DFT results

crystal & case & theory & remark & result \\
\hline
an O vacancy with 2 N in place of 2 O beside it near the interface of amorphous SiO2 on amorphous InGaZnO4 (model 2) & 3.2 Å into the amorphous InGaZnO4 from interface 1 & HISS & one site in one model; a metastable level in HSE06; the glass itself may hold the carrier; involves a charge at which two N have bonded as N2 or its anion; a nearby site is lower; a lower state of another sort isn't counted; the defect moves or rebonds away from this site; includes a wider rearrangement of the stack; an unsure charge correction; the same calculation in HSE06 missed its lab check & transition level above valence band of amorphous InGaZnO4 (+5/+4) 2.83 eV \\
V_O with added Se near the a-Al2O3/a-InGaZnO4 interface & d_int = 0.2 Å (in a-InGaZnO4, from interface #1) & TASK & one site in one model; a metastable level in HSE06; the glass itself may hold the carrier; the passivant doesn't stay bonded at the defect; includes a wider rearrangement of the stack; its depth differs with its charge; the same calculation in HSE06 missed its lab check & transition level above valence band of amorphous InGaZnO4 (+5/+4) 0.29 eV \\
Al_Ga + F near the interface of amorphous HfO2 on amorphous InGaZnO4 & d_int = 1.0 Å (in a-InGaZnO4, from interface #1) & TASK & one site in one model; a metastable level in HSE06; the glass itself may hold the carrier; the passivant doesn't stay bonded at the defect; includes a wider rearrangement of the stack; the same calculation in HSE06 missed its lab check & transition level above valence band of amorphous InGaZnO4 (0/-1) 0.88 eV \\